DFT-r2SCAN predicts that a neutral Ag antisite on the Pt site in cubic Mo$_{6}$PtAg (No. 200) (supercell of 32 atoms) has a mean density of states in a window of roughly ±0.4 eV centred on E$_{F}$ of 0.848 states/eV per atom.
DFT (LDA) predicts that a (0001)-oriented surface of ilmenite-type zinc metastannate (No. 148) (d$_{slab}$ = 18.7 Å) has an ionization energy of 7.22 eV.
SCAN+rVV10 gives rhombohedral Sc$_{5}$Al$_{3}$N$_{8}$ (No. 166) a calculated widest band gap in the vicinity of the Fermi level of 0.804 eV and a calculated HOMO-LUMO energy gap ΔE$_{HL}$ of 0.804 eV.
r2SCAN+rVV10 predicts that a neutral O vacancy defect (3-fold site) in trigonal LaCrP$_{2}$O$_{8}$ (No. 147) (supercell of 36 atoms) has a total magnetization of the cell of 9 μ_B and a maximum local spin moment of 2.556 μ_B.
DFT-PBEsol predicts that a (110)-oriented surface of tetragonal TaWSi$_{4}$ (No. 123) (d$_{slab}$ = 9.1 Å) has a surface energy per unit area of 2.53 J/m2.
DFT-PBEsol predicts that RhCo3Ir5 (Imm2) (remark: doubtful) has an atomic volume of 12.8 Å³/atom.
DFT-PBEsol predicts that a neutral Pd vacancy defect (site 2 of 4) in tetragonal Pd$_{9}$AgZn$_{2}$ (No. 123) (supercell of 48 atoms) has a mean density of states in a window of roughly ±0.4 eV centred on E$_{F}$ of 0.854 states/eV per atom.
DFT-PBEsol gives the (110) surface of TbHg (Pm-3m) (5.2 Å film) a work function Φ of 3.29 eV.
DFT-r2SCAN gives a (010)-oriented surface of orthorhombic Mg$_{5}$Rh$_{6}$Si (No. 65) (d$_{slab}$ = 12.9 Å) a work function Φ of 4.14 eV.
PET-MAD-S 1.6 (machine-learned potential) gives monoclinic Rb$_{2}$NbBr$_{2}$I$_{4}$ (No. 12) an atomic volume of 38.7 Å³/atom.
DFT-HSE06 gives a neutral Si-on-Au antisite (site 4 of 4) in Ca3Au8Si3 (P-1) (28-atom cell, from the pure elements) (remark: doubtful: it includes the strain energy of another functional's geometry) a formation energy E$_{f}$ of 0.90 eV.
MACE-MPA-0+D3(BJ) (machine-learned potential) predicts that a (010)-oriented surface of monoclinic In$_{3}$Al$_{2}$NP$_{4}$ (No. 8) (d$_{slab}$ = 7.8 Å) has a surface energy per unit area of 0.92 J/m2.
Stillinger-Weber (force field) predicts that monoclinic Cd$_{3}$Zn$_{2}$S$_{5}$ (No. 8) has an atomic volume of 22.7 Å³/atom.
PET-OMat-S (machine-learned potential) predicts that a (11$\bar{2}$0)-oriented surface of rhombohedral La$_{4}$Zn$_{3}$Ga (No. 166) (d$_{slab}$ = 7.8 Å) (remark: doubtful: the cell's symmetry or starting geometry may have kept it from a lower structure) has a surface energy per unit area of 0.68 J/m2.
HSE06+D3(BJ) gives substitutional Mg on the Ga site (site 1 of 2) in gamma-gallium(II) selenide (on 1 of 14 sublattice sites) an energy of substitution of 0.31 eV.
HSEsol predicts that Nb4Au (C2/m) has a calculated E$_{g}$ of 0.00 eV.
SevenNet-l3i5 (machine-learned potential) gives substitutional F on the O site (site 3 of 3) in monoclinic Sc$_{3}$NO$_{3}$ (No. 11) (on 1 of 12 sublattice sites) an energy of substitution of 0.20 eV.
DFT (LDA) predicts that a (311)-oriented surface of Cu3Au-type Pt$_{3}$Sn (d$_{slab}$ = 7.2 Å) (remark: doubtful: it includes the strain energy of another functional's geometry) has a surface energy per unit area of 1.90 J/m2.
DFT (LDA) gives a neutral P vacancy defect (site 5 of 5) in rhombohedral InGa$_{6}$P$_{5}$As$_{2}$ (No. 160) (supercell of 42 atoms) (remark: doubtful) a total magnetization of the cell of 0.000 μ_B and a maximum local spin moment of 0.000 μ_B.
DFT-r2SCAN gives Sn2AsTe (R-3m) a mean density of states in a window of roughly ±0.2 eV centred on E$_{F}$ of 0.541 states/eV per atom and an avg. Fermi velocity v$_{F}$ of 7.163 10⁵ m/s.
rev-vdW-DF2 predicts that substitutional Ti on the Zr site (next to 6 S) in a sheet of Hf$_{3}$Zr$_{2}$S$_{8}$Te$_{2}$ (on 1 of 4 sublattice sites) (remark: doubtful) has a work function Φ of 5.36 eV.
MS0 predicts that orthorhombic Ba$_{2}$Ga$_{6}$SiGe (No. 38) has a mean density of states in a window of roughly ±0.4 eV centred on E$_{F}$ of 0.243 states/eV per atom.
GAM predicts that orthorhombic Cd$_{2}$HgTe$_{3}$ (No. 31) (remark: doubtful: it includes the strain energy of another functional's geometry) has a ΔE$_{f}$ of -0.24 eV per atom.
DFT-PBEsol predicts that a (100)-oriented surface of tetragonal BaZn$_{2}$AlSn (No. 107) (d$_{slab}$ = 6.9 Å) has a surface energy per unit area of 0.84 J/m2.